First-principles data

Within GGA-PBEsol, a neutral Al interstitial in YNi2Al2 in I4/mmm (30-atom cell, from the pure elements) is found to have a formation energy of 1.99 eV.